Computed values

crystal; case; functional; remark; mean chain tilt from the substrate normal [°]
bare monoclinic HfO2(-111); ordered monolayer of the alcohol C8H18O (R-OH → RO* + H*, R = octyl, H* on a surface anion), 4.58 molecules per nm², 2 per cell; rev-vdW-DF2; "this kind of calculation missed its lab check; such tilts were far too large; protons moved, so the layer isn't quite the equation's product"; 39.5